Computed values

* Sc2InN3 (space group Immm): DFT-PBE (remark: without LO-TO splitting) ω_max(Γ) 532 1/cm
* β-gallium(III) nitride, under 10 GPa pressure: DFT-PBEsol theoretical lowest direct bandgap 2.033 eV [measured: GaN (zincblende, F-43m) at ambient pressure: band gap 3.3 eV (low temperature)]